Calculations on a free-standing (112) film of 8 cation layers cut from tetragonal (P42/nmc) ZrO2 (indexed on a 3.6 × 3.6 × 5.2 Å cell, with 2 H2O taken up on each face per 37 Å² cell) with r²SCAN+rVV10 (remark: not checked against measurements; it may have no barrier to the lower form; only metastable) yield a tensile surface stress along the 5.08 Å in-plane lattice vector (compression negative) of -1.32 N/m, a surface stress perpendicular to the 5.08 Å cell edge (tensile positive) of 2.08 N/m and an absolute shear surface stress along the 5.08 Å lattice vector of 0.01 N/m.